Zr3NiO (Cmcm), at 300 K by r2SCAN => frequency below which heat is carried (50%) 67 cm-1, frequency below which heat is carried (90%) 146 cm-1
monoclinic ordered AuSe<sub>0.5</sub>S<sub>0.5</sub> (Cm) by HSE06 with spin–orbit coupling => undoped carriers of each sign (300 K) 3.6e+14 per cm³, undoped carriers of each sign (600 K) 2.4e+17 per cm³, undoped carriers of each sign (900 K) 2.9e+18 per cm³
tetragonal Ag<sub>2</sub>HgSiS<sub>4</sub> (I-42m) by r2SCAN (remark: signs depend on the cell's orientation) => second-harmonic coefficient (d14) -19.9 pm/V
orthorhombic Mo<sub>2</sub>O<sub>5</sub> (Pmmn), temp. 300 K by r²SCAN+U+rVV10 => lattice thermal conductivity (a) 14 W/(m K), lattice thermal conductivity (b) 9.2 W/(m K), lattice thermal conductivity (c) 8.9 W/(m K)